Computed values

formula & space group & case & functional & remark & result \\
\hline
ordered Ge₀.₅Si₂.₅N₄ & I4̄, #82 & +3% biaxial strain in the (110) plane, other dimensions held & GFN1-xTB (tight binding) & doubtful & hole mass (harmonic mean over directions) 3.054 m_e \\
ScPb₂TaO₆ & P4/mmm, #123 & started as P4/mmm & r²SCAN & - & formation energy -2.6 eV/atom \\